First-principles data

MnFe3 (space group Pmm2) by MEAM (force field) → compression modulus 161 GPa
HfTi₂CN₂ (space group C2/c, No. 15) by PET-MAD-S 1.6 (machine-learned potential) → compression modulus 238 GPa